Compound & System & Theory & Remark & net spin moment, q = -1 [μB] & Shortest bond length of the S atom, to C, charge state -1 [Å] & IAO-based partial atomic charge on S at total charge -1 [e] \\
\hline
a C dangling bond (backed by three Si) with added S near the interface of SiO2 on the polar faces of 4H-SiC & 1.0 Å into the 4H-SiC from interface 2, the C face, (000-1), of 4H-SiC against SiO2 & HSE06 & one site in one model & 0.00 & 1.820 & -0.28 \\